Simulation summary

compound; case; theory; bond length from Ti to the ligand's phosphoryl O [Å]; shortest titanium–hydroxide bond length [angstrom]; Ti–OH bond length (max) [angstrom]; shortest Ti–O(water) distance [angstrom]; length of the longest titanium–water bond [angstrom]
aqueous [Ti(HPO4)(OH)3(H2O)2]⁻; "distorted octahedral, singlet, ligand bound by 1 phosphoryl O, protonated at phosphoryl O; ligand, in any protonation state: phosphate"; B3LYP-D4/C-PCM with no outer waters; 1.959; 1.848; 1.862; 2.229; 2.261